First-principles data

Calculations on Co3F8·2H2O (P-1, #2) with r2SCAN+U yield a formation energy relative to the convex hull of 26 meV per atom and a ρ_calc of 3.43 g/cc.

With r2SCAN, we obtain for Au2ZnGa (C2/c, #15) an Au–Zn nearest-neighbor distance of 2.60 Å and an Au–Ga nearest-neighbor distance of 2.61 Å.

With r2SCAN, we obtain for CeMgPd5P2 (P4/mmm, #123) an absorptive part of the interband relative permittivity at 0.5 eV of 44, an absorptive part of the interband relative permittivity at 0.75 eV of 37, an absorptive part of the interband relative permittivity at 1 eV of 39, an absorptive part of the interband relative permittivity at 1.25 eV of 38, an absorptive part of the interband relative permittivity at 1.5 eV of 40 and an absorptive part of the interband relative permittivity at 2 eV of 21.

With r2SCAN+U, we obtain for MgCo4O8 (R3m, #160) a theoretical minimum vertical gap between the valence and conduction bands of 1.28 eV.

Calculations on CaFe2O4-type BaLa2O4 with r2SCAN yield a VB1–VB2 splitting of 0.00 eV.

Calculations on BiCuW2O8 (P-1, #2) with r2SCAN shifted to the HSE06 gap yield a theoretical onset energy in excess of the band gap Eg of 0.20 eV, a photon energy at which the direct absorption coefficient reaches 10 μm⁻¹ of 2.77 eV, a direct-transition absorption coefficient α(589 nm) of 0.00 per μm and an ideal solar cell efficiency for a 0.5 μm thick absorber with direct absorption only of 10.9 %.

With r2SCAN, we obtain for BaPd3S4 (Pm-3n, #223) a formation energy per atom of -0.84 eV/atom.

Calculations on plutonium hexaboride (Pm-3m, #221) with r2SCAN yield a shortest B–B distance of 1.64 Å and a Pu–B nearest-neighbor distance of 3.02 Å.

When Nb2Be17 (R-3m) is measured, the shear modulus is 143 GPa (hR19), the Young's modulus is 320 GPa (hR19), the Poisson's ratio is 0.121 (hR19), the density is 3.28 g/cm³ (hexagonal, theoretical density) and the bulk modulus is 141 GPa (hR19). With r2SCAN, we obtain for Nb2Be17 (R-3m) a shear modulus G of 161 GPa, a Young's modulus E of 352 GPa, a ν of 0.09, a ρ_calc of 3.35 g/cc, a hydrostatic bulk modulus of 144 GPa and a universal anisotropy index (5G_V/GR + KV/KR − 6) of 0.04.

Calculations on K3PuNb2O9 (P-3m1) with r2SCAN+U yield a formation energy per atom of -2.81 eV/atom.

Calculations on ZnF2 (Pa-3) with r2SCAN with spin–orbit coupling yield a SOC-induced valence-band spin splitting of 0.00 meV, a VB spin-splitting coefficient α of 0.00 eV Å, a conduction-band spin splitting of 0.00 meV and a conduction-band spin-splitting coefficient α of 0.00 eV Å.

Calculations on lithium iron(III) diphosphate (P21, #4) with r2SCAN+U yield a bulk modulus K of 68 GPa.